Relaxed structures from a DFT study of COOH adsorbed on Ru(0001) precovered with 1.3 dmbd per nm²

They can include metastable forms and reference structures, such as a clean host or a free molecule. Learned potentials proposed many of the starting structures, and made any amorphous part.

A slab (C13H21O2Ru100), relaxed in rev-vdW-DF2 with the first 50 atoms held:
136
Lattice="13.5531 0 0 -6.7765 11.7373 0 0 0 25" pbc="T T F"
Ru 0 1.565 6
Ru 2.711 1.565 6
Ru 5.421 1.565 6
Ru 8.132 1.565 6
Ru 10.842 1.565 6
Ru -1.355 3.912 6
Ru 1.355 3.912 6
Ru 4.066 3.912 6
Ru 6.777 3.912 6
Ru 9.487 3.912 6
Ru -2.711 6.26 6
Ru 0 6.26 6
Ru 2.711 6.26 6
Ru 5.421 6.26 6
Ru 8.132 6.26 6
Ru -4.066 8.607 6
Ru -1.355 8.607 6
Ru 1.355 8.607 6
Ru 4.066 8.607 6
Ru 6.776 8.607 6
Ru -5.421 10.955 6
Ru -2.711 10.955 6
Ru 0 10.955 6
Ru 2.711 10.955 6
Ru 5.421 10.955 6
Ru 1.355 0.782 8.138
Ru 4.066 0.782 8.138
Ru 6.777 0.782 8.138
Ru 9.487 0.782 8.138
Ru 12.198 0.782 8.138
Ru 0 3.13 8.138
Ru 2.711 3.13 8.138
Ru 5.421 3.13 8.138
Ru 8.132 3.13 8.138
Ru 10.843 3.13 8.138
Ru -1.355 5.477 8.138
Ru 1.355 5.477 8.138
Ru 4.066 5.477 8.138
Ru 6.777 5.477 8.138
Ru 9.487 5.477 8.138
Ru -2.711 7.825 8.138
Ru 0 7.825 8.138
Ru 2.711 7.825 8.138
Ru 5.421 7.825 8.138
Ru 8.132 7.825 8.138
Ru -4.066 10.172 8.138
Ru -1.355 10.172 8.138
Ru 1.355 10.172 8.138
Ru 4.066 10.172 8.138
Ru 6.777 10.172 8.138
Ru -0.009 6.262 10.246
Ru -0.001 10.953 10.233
Ru -0.006 1.568 10.274
Ru 2.706 1.565 10.256
Ru 5.434 1.556 10.284
Ru 8.131 1.566 10.273
Ru 10.848 1.563 10.278
Ru -1.349 3.916 10.266
Ru 1.346 3.915 10.269
Ru 4.064 3.919 10.264
Ru 6.793 3.914 10.282
Ru 9.489 3.913 10.283
Ru -2.717 6.263 10.274
Ru 2.703 6.261 10.264
Ru 5.435 6.263 10.288
Ru 8.132 6.266 10.28
Ru -4.068 8.61 10.275
Ru -1.359 8.599 10.277
Ru 1.358 8.606 10.28
Ru 4.078 8.599 10.284
Ru 6.773 8.608 10.26
Ru -5.414 10.968 10.273
Ru -2.708 10.959 10.289
Ru 2.709 10.958 10.281
Ru 5.416 10.963 10.269
Ru 1.336 0.809 12.332
Ru 9.526 0.798 12.338
Ru 12.207 0.787 12.339
Ru -0.014 3.119 12.338
Ru 2.687 3.102 12.309
Ru 5.423 3.143 12.33
Ru 8.174 3.127 12.333
Ru 10.844 3.133 12.341
Ru -1.353 5.477 12.334
Ru 4.034 5.484 12.344
Ru 9.532 5.452 12.331
Ru -2.666 7.803 12.328
Ru -0.003 7.795 12.328
Ru 2.688 7.868 12.321
Ru -1.36 10.134 12.349
Ru 4.043 10.197 12.325
Ru 6.793 10.224 12.342
Ru 6.804 0.767 12.437
Ru 6.809 5.436 12.363
Ru 1.37 5.487 12.412
Ru 5.405 7.848 12.392
Ru 8.149 7.846 12.402
Ru -4.071 10.194 12.351
Ru 1.387 10.167 12.352
Ru 4.079 0.807 12.461
C 4.314 2.234 14.147
C 8.04 9.34 14.129
C -0.16 11.045 14.1
H 5.162 3.014 14.234
H -1.015 10.273 14.234
C 2.166 5.439 14.267
H 7.2 5.132 14.357
O 3.427 5.421 14.435
H 7.133 9.984 14.352
C 6.226 0.654 14.507
C 4.738 0.897 14.531
C 7.949 7.933 14.539
H -4.624 9.87 14.536
H 3.423 2.653 14.647
C 6.641 7.29 14.586
C 5.397 8.004 14.572
H 0.75 10.614 14.572
H 5.402 9.061 14.853
C 6.593 5.843 15.005
H 4.536 7.454 14.96
H 0.508 5.419 15.131
H 5.566 5.478 15.096
H -3.522 7.872 15.107
H 9.238 6.293 15.199
H 8.138 1.159 15.398
H 6.95 2.478 15.448
O 1.45 5.409 15.407
C 9.084 7.37 15.366
H 2.855 0.364 15.466
C 7.07 1.386 15.529
H -2.687 10.815 15.539
C 3.931 0.166 15.584
H 7.099 5.714 15.98
H 8.893 7.529 16.445
H 4.233 0.506 16.593
H 6.773 1.09 16.554

A slab (C13H21O2Ru100), relaxed in rev-vdW-DF2 with the first 50 atoms held:
136
Lattice="13.5531 0 0 -6.7765 11.7373 0 0 0 25" pbc="T T F"
Ru 0 1.565 6
Ru 2.711 1.565 6
Ru 5.421 1.565 6
Ru 8.132 1.565 6
Ru 10.842 1.565 6
Ru -1.355 3.912 6
Ru 1.355 3.912 6
Ru 4.066 3.912 6
Ru 6.777 3.912 6
Ru 9.487 3.912 6
Ru -2.711 6.26 6
Ru 0 6.26 6
Ru 2.711 6.26 6
Ru 5.421 6.26 6
Ru 8.132 6.26 6
Ru -4.066 8.607 6
Ru -1.355 8.607 6
Ru 1.355 8.607 6
Ru 4.066 8.607 6
Ru 6.776 8.607 6
Ru -5.421 10.955 6
Ru -2.711 10.955 6
Ru 0 10.955 6
Ru 2.711 10.955 6
Ru 5.421 10.955 6
Ru 1.355 0.782 8.138
Ru 4.066 0.782 8.138
Ru 6.777 0.782 8.138
Ru 9.487 0.782 8.138
Ru 12.198 0.782 8.138
Ru 0 3.13 8.138
Ru 2.711 3.13 8.138
Ru 5.421 3.13 8.138
Ru 8.132 3.13 8.138
Ru 10.843 3.13 8.138
Ru -1.355 5.477 8.138
Ru 1.355 5.477 8.138
Ru 4.066 5.477 8.138
Ru 6.777 5.477 8.138
Ru 9.487 5.477 8.138
Ru -2.711 7.825 8.138
Ru 0 7.825 8.138
Ru 2.711 7.825 8.138
Ru 5.421 7.825 8.138
Ru 8.132 7.825 8.138
Ru -4.066 10.172 8.138
Ru -1.355 10.172 8.138
Ru 1.355 10.172 8.138
Ru 4.066 10.172 8.138
Ru 6.777 10.172 8.138
Ru -0.001 1.563 10.279
Ru 2.717 1.569 10.275
Ru 5.426 1.556 10.255
Ru 8.12 1.577 10.274
Ru 10.847 1.567 10.286
Ru -1.36 3.915 10.264
Ru 1.352 3.915 10.273
Ru 4.074 3.909 10.269
Ru 6.785 3.909 10.254
Ru 9.486 3.92 10.271
Ru -0.011 6.25 10.281
Ru -2.707 6.258 10.266
Ru 2.712 6.259 10.298
Ru 5.414 6.265 10.278
Ru 8.139 6.265 10.279
Ru -4.067 8.617 10.267
Ru -1.349 8.613 10.262
Ru 1.358 8.609 10.279
Ru 4.063 8.613 10.268
Ru 6.769 8.612 10.277
Ru 0.007 10.947 10.287
Ru -5.421 10.954 10.273
Ru -2.712 10.957 10.277
Ru 2.705 10.955 10.263
Ru 5.423 10.957 10.275
Ru 1.36 0.787 12.341
Ru 4.066 0.767 12.333
Ru 6.753 0.816 12.334
Ru 9.482 0.825 12.339
Ru 12.226 0.795 12.35
Ru 0.026 3.106 12.325
Ru 2.677 3.114 12.327
Ru 8.115 3.115 12.331
Ru 10.839 3.124 12.333
Ru 1.343 5.463 12.322
Ru 6.776 5.491 12.311
Ru -0.016 7.827 12.311
Ru 2.707 7.799 12.349
Ru 5.454 7.826 12.323
Ru -2.721 7.883 12.344
Ru -4.07 10.223 12.342
Ru -1.376 10.182 12.331
Ru 6.82 10.154 12.33
Ru 5.419 3.144 12.423
Ru -1.321 5.485 12.433
Ru 4.079 5.468 12.369
Ru 9.49 5.495 12.404
Ru 8.11 7.853 12.354
Ru 1.319 10.184 12.414
Ru 4.077 10.19 12.41
C -3.934 6.992 14.12
C 3.956 11.63 14.142
H 9.828 0.547 14.342
C 4.973 3.832 14.28
H -3.046 7.679 14.319
H 3.028 7.439 14.372
H 10.589 2.882 14.54
O 4.377 4.937 14.456
C 9.787 5.598 14.541
H 8.72 7.492 14.542
C 3.828 10.225 14.543
H 11.628 0.404 14.556
C -2.419 5.023 14.607
C -1.217 5.8 14.607
C 2.499 9.611 14.584
C 1.28 10.361 14.597
H -1.271 6.865 14.85
H 1.313 11.418 14.877
H -0.329 5.305 15.012
H 1.385 7.807 15.044
C 2.421 8.163 14.999
H 0.401 9.841 14.989
H 5.712 2.336 15.119
H -1.278 3.236 15.069
C 11.24 3.599 15.102
H 8.577 3.907 15.22
H 7.721 5.456 15.16
H 5.072 8.549 15.196
H 5.894 10.118 15.159
O 5.291 3.173 15.413
C 8.691 4.989 15.389
C 4.935 9.626 15.383
H 2.881 8.024 15.995
H 10.879 3.538 16.146
H 8.9 5.147 16.465
H 4.719 9.762 16.46

A slab (C13H21O2Ru100), relaxed in rev-vdW-DF2 with the first 50 atoms held:
136
Lattice="13.5531 0 0 -6.7765 11.7373 0 0 0 25" pbc="T T F"
Ru 0 1.565 6
Ru 2.711 1.565 6
Ru 5.421 1.565 6
Ru 8.132 1.565 6
Ru 10.842 1.565 6
Ru -1.355 3.912 6
Ru 1.355 3.912 6
Ru 4.066 3.912 6
Ru 6.777 3.912 6
Ru 9.487 3.912 6
Ru -2.711 6.26 6
Ru 0 6.26 6
Ru 2.711 6.26 6
Ru 5.421 6.26 6
Ru 8.132 6.26 6
Ru -4.066 8.607 6
Ru -1.355 8.607 6
Ru 1.355 8.607 6
Ru 4.066 8.607 6
Ru 6.776 8.607 6
Ru -5.421 10.955 6
Ru -2.711 10.955 6
Ru 0 10.955 6
Ru 2.711 10.955 6
Ru 5.421 10.955 6
Ru 1.355 0.782 8.138
Ru 4.066 0.782 8.138
Ru 6.777 0.782 8.138
Ru 9.487 0.782 8.138
Ru 12.198 0.782 8.138
Ru 0 3.13 8.138
Ru 2.711 3.13 8.138
Ru 5.421 3.13 8.138
Ru 8.132 3.13 8.138
Ru 10.843 3.13 8.138
Ru -1.355 5.477 8.138
Ru 1.355 5.477 8.138
Ru 4.066 5.477 8.138
Ru 6.777 5.477 8.138
Ru 9.487 5.477 8.138
Ru -2.711 7.825 8.138
Ru 0 7.825 8.138
Ru 2.711 7.825 8.138
Ru 5.421 7.825 8.138
Ru 8.132 7.825 8.138
Ru -4.066 10.172 8.138
Ru -1.355 10.172 8.138
Ru 1.355 10.172 8.138
Ru 4.066 10.172 8.138
Ru 6.777 10.172 8.138
Ru 8.141 1.567 10.232
Ru -0.012 6.263 10.248
Ru -0.002 1.565 10.274
Ru 2.715 1.561 10.284
Ru 5.429 1.562 10.281
Ru 10.861 1.567 10.27
Ru -1.35 3.915 10.267
Ru 1.348 3.909 10.253
Ru 4.068 3.916 10.273
Ru 6.782 3.906 10.289
Ru 9.485 3.914 10.281
Ru -2.723 6.258 10.27
Ru 2.706 6.251 10.273
Ru 5.431 6.257 10.293
Ru 8.132 6.264 10.276
Ru -4.072 8.607 10.268
Ru -1.353 8.607 10.28
Ru 1.352 8.608 10.282
Ru 4.076 8.598 10.282
Ru 6.774 8.605 10.262
Ru -5.421 10.959 10.273
Ru -2.711 10.95 10.283
Ru -0.007 10.963 10.268
Ru 2.7 10.956 10.284
Ru 5.415 10.96 10.271
Ru 1.357 0.823 12.338
Ru 4.044 0.783 12.33
Ru 9.535 0.793 12.337
Ru 12.21 0.787 12.334
Ru -0.009 3.116 12.338
Ru 2.72 3.087 12.318
Ru 5.398 3.112 12.324
Ru 10.879 3.154 12.333
Ru 9.527 5.446 12.327
Ru -1.362 5.482 12.334
Ru -2.674 7.796 12.324
Ru -0.024 7.798 12.321
Ru 2.7 7.831 12.313
Ru -1.378 10.148 12.331
Ru 4.068 10.198 12.314
Ru 6.784 10.223 12.347
Ru 6.776 0.777 12.426
Ru 8.139 3.133 12.355
Ru 6.799 5.431 12.361
Ru 1.362 5.473 12.403
Ru 4.045 5.455 12.36
Ru 5.405 7.847 12.399
Ru 8.146 7.838 12.403
Ru -4.055 10.196 12.359
Ru 1.359 10.124 12.465
C 8.168 1.323 14.091
C 8.043 9.348 14.117
H 9.244 0.943 14.254
C 2.141 5.476 14.265
H 7.139 10.001 14.339
H 7.185 5.159 14.376
O 3.399 5.489 14.444
C 7.118 0.408 14.542
H 8.125 2.341 14.539
C 7.94 7.946 14.537
H -4.617 9.879 14.525
C 6.625 7.312 14.589
C 5.386 8.035 14.58
C 1.945 10.128 14.586
C 0.626 10.691 14.598
H -1.468 10.012 14.724
H 2.817 10.758 14.788
H 5.403 9.094 14.859
C 6.572 5.868 15.018
H 4.525 7.49 14.976
H 2.037 9.118 15
H 0.474 5.444 15.108
H 5.546 5.496 15.095
H -3.536 7.878 15.116
H -0.243 8.761 15.075
H 9.219 6.303 15.205
C -0.473 9.831 15.186
H 5.91 2.043 15.273
H 5.087 0.48 15.351
O 1.411 5.481 15.399
C 9.068 7.38 15.371
C 6.063 0.971 15.472
H 7.064 5.747 16
H -0.588 10.053 16.264
H 8.871 7.54 16.449
H 6.378 0.854 16.527
